r2SCAN+rVV10 predicts that the band of the scissor of NH2 bonded to Si (4 modes per cell) at the reacting site before the step N-H* + HfCl4 → N-HfCl3* + HCl on Si(100)-(2×1) with coadsorbed NH2 and H (one pair per dimer, all NH2 along one edge of the dimer row) (cell area 1.2 nm²) has an intensity-weighted harmonic frequency ΣI_iω_i/ΣI_i of 1568 cm^-1 and a harmonic frequency with H replaced by D of 1162 cm^-1.